Calculated properties

hafnium diselenide (Fd3̄m) | r2SCAN | cell volume per atom: 26 Å3/atom
Cs24Pr7AlO24 (Cm) | PBEsol | formation energy per atom: -1.8 eV atom⁻¹
pyrite-type magnesium peroxide | r2SCAN | hole polaron level depth (ε_pol − E_VBM): 2.62 eV | EST (hole): 1.033 eV
HgZnSe2 (P-4m2) | r2SCAN+rVV10 | modulus of rigidity: 19 GPa | Young's modulus: 51 GPa
Ba₅InIr₄O₁₈ (P1) | HSE06 | calculated Eg: 1.6 eV
orthorhombic gadolinium manganite | r2SCAN+U | formation energy per atom: -3.0 eV atom⁻¹
(010) Ti₃SnC surface (Cmcm) | r2SCAN | surface energy per unit area: 1.7 J/m2
Mo3B2 (P4/mbm), dilute Ge solute | r2SCAN | germanium heat of solution: 1.44 eV | solution enthalpy ΔH_sol of Ge at the solid solubility limit: 2.06 eV | ΔV per Ge atom: 10.1 Å³
Zr₁₅MnSi₁₆ (C2) | LDA | cell volume per atom: 17 Å3/atom
Mg₁₄ZrCd (P6̄m2) | r2SCAN | crystal elongation from the Wulff construction: 1 | Wulff shape flatness: 1.1 | Wulff area ratio A_{hkl}/A_total for the dominant form: 43 % | ⟨γ⟩_Wulff: 0.78 J/m2 | formation energy at a particle size of 5 nm: 0.139 eV atom⁻¹ | degree of sphericity of the equilibrium crystal habit: 0.94
HfTiC (C2/m) | r2SCAN | density ρ: 8.82 g cm⁻³ | energy above the lowest-energy combination of other phases: 72 meV/atom | energy of cohesion: 6.92 eV atom⁻¹ | electronic DOS g(EF): 0.56 per eV per atom
Co₂₈Al (I4̄3m), single copper impurity atom | r2SCAN | copper heat of solution: 0.26 eV | solution enthalpy ΔH_sol of Cu at the solid solubility limit: 0.26 eV | ΔV per Cu atom: -1.2 Å³ | excess of the dissolution enthalpy at saturation over its element-referenced value: 0.00 eV